When monoclinic RuTiPb2O6 in #6 is calculated with r²SCAN (remark: doubtful: it includes the strain energy of another functional's geometry), the energy of mixing from PbRuO3 and PbTiO3 in the P21/m structure is 27.45 meV/atom.